Computed values

reaction CHCHCCHCHCHCCH* + O* → CHCHCCHCHCHCC* + OH* on the Rh(100) surface by rev-vdW-DF2 (remark: this method missed its lab check) => activation energy relative to the separately adsorbed reactants 1.26 eV